r²SCAN on r²SCAN+rVV10 geometries predicts that an S atom (bonded to H and C, and to Al of the surface; accepting an H bond from O, donating an H bond to O) of intact adsorbed EtSH on hydroxylated α-Al2O3(1-102), with 4.1 terminal OH and 4.1 bridging OH per nm² (coverage 0.82 per nm²) (remark: at best metastable, as a reacted form is lower) has a Bader charge of S (ground state) of -0.48 e, a Bader charge of S (with the core hole, counting its charge) of -0.29 e and an adsorbate's gain of Bader electrons with the core hole (which overstates the charge transfer) of 0.23.
r²SCAN+rVV10 predicts that S2 W1 (P63/mmc) (2H polytype) has a Bader charge of S (on the site beside 3 W) of -0.71 e and a Bader charge of W (on the site beside 6 S) of 1.42 e.
r²SCAN gives In on Hf's site next to S on O's site in monoclinic HfO2 (P21/c) (charge +3, on the O site with 4 Hf at 2.14 to 2.25 Å, atom: S with 2 O at 1.60 to 1.62 Å, 1 In at 2.59 Å and 3 Hf at 2.67 to 3.28 Å, part of the defect) a Bader charge of S (ground state) of 1.16 e.
r²SCAN gives the (Nb(Mo)–P(S)) defect complex in 2H-MoS2 (2H polytype, at the measured lattice, charge 0, atom: S with 2 Mo at 2.40 Å and 1 Nb at 2.45 Å, 2.5 Å from the defect) a Bader charge of S (ground state) of -0.70 e and a change in the Bader charge of S (from the perfect crystal) of -0.08 e.
r²SCAN predicts that Mg on Si's site next to S on C's site in 4H-SiC (P63mc) (4H polytype, charge 0, on the Si site with 4 C at 1.88 to 1.89 Å and the C site with 4 Si at 1.89 Å, atom: S with 3 Si at 2.15 to 2.16 Å and 1 Mg at 2.34 Å, part of the defect) has a Bader charge of S (ground state) of -1.58 e.
r²SCAN on r²SCAN+rVV10 geometries predicts that an S atom (in F2S; bonded to 2 F, and to 2 N of the surface) of reacted SF6 (split into F2S (on N) and 4 × F (on Si)) on clean β-Si3N4(0001) slab (coverage 0.67 per nm²) (remark: the surface is metastable, as it has a lower form; other products may be lower) has a Bader charge of S (ground state) of 3.52 e, a Bader charge of S (with the core hole, counting its charge) of 2.15 e and an adsorbate's gain of Bader electrons with the core hole (which overstates the charge transfer) of 1.81.
r²SCAN on r²SCAN+rVV10 geometries predicts that an S atom (in C2H5S; bonded to C, and to 3 La of the surface) of reacted EtSH (split into C2H5S (on La) and H (on O)) on bare hexagonal La2O3(0001) (coverage 0.83 per nm²) (remark: other products may be lower; a little less sure, as it converged slowly) has a Bader charge of S (with the core hole, counting its charge) of -0.39 e and an adsorbate's gain of Bader electrons with the core hole (which overstates the charge transfer) of 0.26.
r²SCAN gives diffusion of interstitial S in N1 Ta1 (P-62m) (at rest S takes a site of N and pushes that atom out, at the highest saddle for diffusion in three dimensions, S next to 5 Ta and 4 N, host N displaced off the lattice sites) a Bader charge of S of -1.07 e and a Bader volume of S of 14.0 Å³.
r²SCAN on r²SCAN+rVV10 geometries predicts that an S atom (in F4S, which has no bond to the surface; bonded to 4 F) of reacted SF6 (split into F4S (with no bond to the surface) and 2 × F (on Si)) on fluorine-passivated Si(100)-2×1 surface with a single F on every dimer atom (coverage 0.85 per nm²) (remark: other products may be lower) has a Bader charge of S (ground state) of 2.63 e.
r²SCAN gives the (B(Ga)–S(N)) defect complex in wurtzite GaN (charge +1, atom: S with 1 B at 2.08 Å and 3 Ga at 2.27 to 2.28 Å, part of the defect) a Bader charge of S (ground state) of -1.03 e.